Computed values

With PBE, we obtain for the VSi(0 1 0) surface (Amm2) (film 10.5 angstroms in thickness) a D(E) averaged from about 0.2 eV below to about 0.2 eV above EF of 0.692 states/eV per atom.

Calculations on a (001) surface slab of Au2Nb3 (~8 Å thick, outermost Au replaced by Zn) with PBEsol yield a D(E) averaged from about 0.2 eV below to about 0.2 eV above EF of 1.004 states/eV per atom.

With LDA, we obtain for the MoW5(0 1 0) surface (Cmmm) (film 4.5 angstroms in thickness) a D(E) averaged from about 0.2 eV below to about 0.2 eV above EF of 0.984 states/eV per atom.

Calculations on a free-standing 2D crystal of PtHfSe3Te (Pm) (1-layer-thick film) with LDA yield a D(E) averaged from about 0.2 eV below to about 0.2 eV above EF of 0.258 states/eV per atom.

Calculations on Ba2P (R-3m) with MS2 yield a D(E) averaged from about 0.2 eV below to about 0.2 eV above EF of 0.526 states/eV per atom and a mean magnitude of the group velocity on the Fermi surface of 3.476 10⁵ m/s.

Calculations on SnIn (C2/m) with PBE yield a D(E) averaged from about 0.2 eV below to about 0.2 eV above EF of 0.468 states/eV per atom and a mean magnitude of the group velocity on the Fermi surface of 13.35 10⁵ m/s.

Calculations on Mo2W (Cmcm) with PBEsol yield a D(E) averaged from about 0.2 eV below to about 0.2 eV above EF of 0.553 states/eV per atom.

Calculations on the NiPd2RuGe2(1 0 0) surface (P4/nmm) (film 5.5 angstroms in thickness) with PBE yield a D(E) averaged from about 0.2 eV below to about 0.2 eV above EF of 0.661 states/eV per atom.

With r2SCAN, we obtain for the Ru2LaSi2(1 0 0) surface (I4/mmm) (film 8.4 angstroms in thickness) a D(E) averaged from about 0.2 eV below to about 0.2 eV above EF of 0.701 states/eV per atom.

With PBE, we obtain for the NbTa2C3(0 0 1) surface (I4/mmm) (film 6.7 angstroms in thickness) a D(E) averaged from about 0.2 eV below to about 0.2 eV above EF of 0.386 states/eV per atom.

With BLYP, we obtain for the Pd2SiGe(0 1 0) surface (Pmc2_1) (film 12.3 angstroms in thickness) a D(E) averaged from about 0.2 eV below to about 0.2 eV above EF of 0.412 states/eV per atom.

With vdW-DF-C09, we obtain for NbSe2 (P6_3/mmc) a D(E) averaged from about 0.2 eV below to about 0.2 eV above EF of 0.935 states/eV per atom.